Mo-doped Cu Σ5 (210)[001] symmetric tilt grain boundary (fcc), 0.86 nm² per solute atom; r²SCAN (remark: not checked against measurements); E(solute at its most stable site on either fracture surface) − E(solute on a substitutional site in bulk Cu): -0.43 eV